Simulation summary

1. MoB2O6 (No. 17): DFT-r2SCAN net magnetization 0.00 μB per atom